compound	symmetry	case	theory	remark	E<sub>surf</sub> [J m⁻²]
ikunolite (Bi4S3)	R-3m	(0001) surface	r²SCAN+D4	-	0.16
Sr<sub>2</sub>CaP<sub>2</sub>(111) surface	Cmc2<sub>1</sub>	-	r2SCAN meta-GGA	-	0.73
CuGaTeS(010) surface	Cc	-	r2SCAN meta-GGA	-	0.39
TbRhSn(30-32) surface	P-62m	-	r2SCAN meta-GGA	-	1.24
Ta2CrRe	Fm-3m	(110) surface, no spin	r2SCAN meta-GGA	-	3.26
CeNiC2	Amm2	(211) surface	r2SCAN meta-GGA	-	1.51
BaCu3O4	Cmmm	(001) surface	r2SCAN meta-GGA	may be polar	0.84
CuAu-ordered GaAlAs<sub>2</sub>(100) surface	-	-	r²SCAN+rVV10	-	0.92
CeMoN<sub>2</sub>(111) surface	Pnma	-	r2SCAN meta-GGA	-	1.74
Pd<sub>7</sub>Se<sub>2</sub>(10-1) surface	P2<sub>1</sub>/c	-	r²SCAN+rVV10	perhaps lowered by a distortion	1.20
HgSnBi<sub>2</sub>(001) surface	Pmmn	-	r²SCAN+rVV10	-	0.46
La2Sc3Ga4	P21/c	(111) surface	r²SCAN+rVV10	-	1.40
BiCu<sub>3</sub>S<sub>3</sub>(110) surface	P2<sub>1</sub>2<sub>1</sub>2<sub>1</sub>	-	r2SCAN meta-GGA	-	0.35
SrMg11Pt	C2/m	(110) surface	r2SCAN meta-GGA	-	0.71
NaVO2	R-3m	(10-14) surface	r2SCAN meta-GGA	-	0.92
CuPd5Te8	F-43m	(310) surface	r2SCAN meta-GGA	-	0.45
ZrCuSiAs-type LaZnAsO	P4/nmm	(101) surface	r2SCAN meta-GGA	-	0.85
Pb<sub>15</sub>Tm<sub>8</sub>SnSb<sub>8</sub>O<sub>48</sub>(1-10) surface	P1	-	r2SCAN meta-GGA	-	0.82
Sr<sub>2</sub>H<sub>2</sub>Te(103) surface	I4/mmm	-	r2SCAN meta-GGA	-	0.45
Y<sub>4</sub>CuTe<sub>3</sub>(010) surface	Cmmm	-	r²SCAN+rVV10	-	0.72
Zr<sub>4</sub>CuO<sub>2</sub>(0001) surface	P6<sub>3</sub>/mmc	-	r2SCAN meta-GGA	-	1.03
Y<sub>2</sub>AlTe(010) surface	Cmcm	-	r²SCAN+rVV10	-	0.46
ZrNb<sub>2</sub>Tc(112) surface	Immm	-	r2SCAN meta-GGA	-	2.28
SrPb<sub>3</sub>O<sub>4</sub>(10-10) surface	P-62c	-	r2SCAN meta-GGA	perhaps lowered by a distortion	0.69